Simulation summary

Formula  Case  Functional  Remark  Effective coordination number of O  Mean bond length of O [Å]
monoclinic Hf₀.₇₅Zr₀.₂₅O₂, space group P21/c, doped with scandium (6.25% of cation sites) and containing 1.56% compensating oxygen vacancies  unstressed, disorder represented by a single Hf₂₃Zr₇Sc₂O₆₃ quasirandom cell  r²SCAN+rVV10  -  3.4  2.128
La/Y co-doped ZrO₂ (3.12/3.12 cat.%, antipolar o-phase, Pbca) with 1.56% of its O sites vacant for charge balance  unstressed, disorder represented by a single Zr₃₀LaYO₆₃ quasirandom cell  r²SCAN+rVV10  -  3.4  2.151
Hf₀.₅Zr₀.₅O₂ (Pca2₁) doped with Ge at 18.8% of the cation sublattice  unstressed, disorder represented by a single Hf₁₃Zr₁₃Ge₆O₆₄ quasirandom cell  r²SCAN+rVV10  the polar phase is strongly distorted  2.9  2.053
Si-doped antipolar orthorhombic Pbca Hf₀.₅Zr₀.₅O₂ with 6.25% of the cation sites occupied by Si  in-plane cell vectors of the polar phase's (111) plane scaled by -3% biaxial strain, own orientation of lowest energy, one special quasi-random Hf₁₅Zr₁₅Si₂O₆₄ cell  r²SCAN+rVV10  -  3.2  2.081
Pca2_1 Hf₀.₅Zr₀.₅O₂:Si with 3.12% Si on the cation sublattice and 3.12% uncompensated O vacancies on the O sublattice  unstressed, disorder represented by a single Zr₁₆Hf₁₅SiO₆₂ quasirandom cell  r²SCAN+rVV10  -  3.3  2.127
antipolar orthorhombic (Pbca) Hf0.5Zr0.5O2 with Ca on 6.25% of the cation sites and compensating vacancies on 3.12% of the O sites  stress-free, one quasi-random Hf15Zr15Ca2O62 cell  r²SCAN+rVV10  -  3.4  2.137
(Y, Ta) co-doped monoclinic ZrO₂ (P21/c) with 6.25% Y and 6.25% Ta on the cation sites  in-plane cell vectors of the polar phase's (001) plane scaled by -2% biaxial strain, own orientation of lowest energy, one special quasi-random Zr₂₈Y₂Ta₂O₆₄ cell  r²SCAN+rVV10  -  3.3  2.120
Sc-doped tetragonal (P42/nmc) Hf₀.₂₅Zr₀.₇₅O₂ with Sc on 6.25% of cation sites and compensating vacancies on 1.56% of O sites  unstressed, disorder represented by a single Zr₂₃Hf₇Sc₂O₆₃ quasirandom cell  r²SCAN+rVV10  -  3.4  2.154
tetragonal (P42/nmc) Hf0.5Zr0.5O2 with Si on 3.12% of the cation sites  stress-free, one quasi-random Zr16Hf15SiO64 cell  r²SCAN+rVV10  -  3.2  2.110
Hf₀.₅Zr₀.₅O₂ (Pca2₁) doped with Ti at 6.25% of the cation sublattice  (111)-oriented film at -2% biaxial strain, single Hf₁₅Zr₁₅Ti₂O₆₄ special quasirandom structure  r²SCAN+rVV10  -  3.4  2.113
Ba-doped polar orthorhombic Hf₀.₅Zr₀.₅O₂ (Pca2₁) with Ba on 6.25% of cation sites and charge-compensating vacancies on 3.12% of O sites  (111)-oriented film at -2% biaxial strain, single Hf₁₅Zr₁₅Ba₂O₆₂ special quasirandom structure  r²SCAN+rVV10  -  3.2  2.119
Hf₀.₅Zr₀.₅O₂ (Pca2₁) doped with Ge at 6.25% of the cation sublattice  in-plane cell vectors of the polar phase's (111) plane scaled by +1% biaxial strain, own orientation of lowest energy, one special quasi-random Hf₁₅Zr₁₅Ge₂O₆₄ cell  r²SCAN+rVV10  -  3.2  2.112
antipolar orthorhombic (Pbca) Hf0.5Zr0.5O2 with Mg on 3.12% of the cation sites and compensating vacancies on 1.56% of the O sites  clamped to the polar phase's (001) plane at -1% biaxial strain, in its own lowest orientation, one quasi-random Zr16Hf15MgO63 cell  r²SCAN+rVV10  -  3.4  2.130
antipolar orthorhombic (Pbca) Hf0.5Zr0.5O2 with Sc on 6.25% of the cation sites and compensating vacancies on 1.56% of the O sites  clamped to the polar phase's (111) plane at -2% biaxial strain, in its own lowest orientation, one quasi-random Hf15Zr15Sc2O63 cell  r²SCAN+rVV10  -  3.4  2.123
Al/Ti co-doped o-HfO₂ (nonpolar Pbcn, 6.25 cation% Al, 3.12 cation% Ti, 1.56% of O sites vacant for charge compensation)  unstressed, disorder represented by a single Hf₂₉Al₂TiO₆₃ quasirandom cell  r²SCAN+rVV10  -  2.9  2.058
polar orthorhombic (Pca21) HfO₂ with Ga on 12.5% of the cation sites and Ta on 12.5% of the cation sites  unstressed, disorder represented by a single Hf₂₄Ga₄Ta₄O₆₄ quasirandom cell  r²SCAN+rVV10  -  3.2  2.092